Calculated properties

Task: estimate the MACE-MPA-0 (machine-learned potential) result for Ca₄MgZnO₆ in C2/m, no. 12.
Answer: Voigt–Reuss–Hill shear modulus 60.72 GPa, E_Hill 155.5 GPa, Γ-point frequency of the computational cell's topmost phonon branch 519.7 1/cm, Ca₂ZnO₃–Ca₂MgO₃ mixing energy (P3̄m1 endmembers as reference) -0.617 meV/atom, ν (Hill average) 0.280 and longitudinal wave velocity of the polycrystalline aggregate 7.246 km s⁻¹

Q: What does LDA give for I-Cu2WS4 in I-42m?
A: The E_form is -0.6 eV atom⁻¹.

Q: What does WC give for MgBeSn₂P₄ in I4̄, no. 82?
A: The theoretical minimum direct band gap is 1.090 eV.

Task: estimate the PET-OMat-S (machine-learned potential) result for SrZrPt₂ in P4/mmm, no. 123.
Answer: Voigt–Reuss–Hill shear modulus 33.07 GPa, E_Hill 87.77 GPa, elastic stiffness coefficient c11 136.0 GPa, elastic stiffness coefficient c12 80.25 GPa, elastic stiffness coefficient c13 48.11 GPa and elastic stiffness coefficient c33 139.6 GPa

Q: What does WC give for CoAlGe in P4/nmm, no. 129?
A: The magnetic moment per atom is 0.1 Bohr magnetons per atom.

Q: What does PET-OMat-S (machine-learned potential) give for Mg₂Zn₃S₂SeTe₂ in Cm, no. 8?
A: The V/N is 26 Å³ per atom.

Task: estimate the mBEEF result for Ti₃Mo₃Ge₂Si in P6̄2m, no. 189 (-1% uniaxial deformation along [0001]).
Answer: density of states within about 0.2 eV of the Fermi energy 0.726 states/eV per atom, E_strained − E_unstrained 1.138 meV/atom and uniaxial tensile stress (negative in compression) -2.359 GPa

Task: estimate the HISS result for Ba₆Sn₂PbGe₃ in C2, no. 5.
Answer: density of states within about 0.4 eV of the Fermi energy 0.274 states/eV per atom

Q: What does r2SCAN give for CdInPS in R3m (-1.2% uniaxial strain along [0001])?
A: The cell parameter a is 4.177 angstrom, the cell parameter along the c axis is 20.22 angstrom, the density ρ is 4.731 g/cm3, the avg. NN distance rNN is 2.530 angstrom, the minimum first-shell distance around P is 2.531 angstrom and the distance from P to its farthest first-shell neighbor is 2.531 angstrom.

Q: What does PBEsol give for Mg₂Y₃In in P3̄m1, no. 164?
A: The bulk modulus K is 52 GPa.

Task: estimate the BEEF-vdW result for Mg2CdZn2O5 in R-3m (-0.75% uniaxial strain along [1-100]).
Answer: E_strained − E_unstrained 0.393 meV/atom and uniaxial tensile stress (negative in compression) -1.414 GPa

Task: estimate the r2SCAN result for Pt2Mo-type MoNi2 in Immm (-4.5% biaxial strain in the (001) plane, other dimensions held).
Answer: avg. NN distance rNN 2.457 angstrom, minimum first-shell distance around Mo 2.480 angstrom and distance from Mo to its farthest first-shell neighbor 2.508 angstrom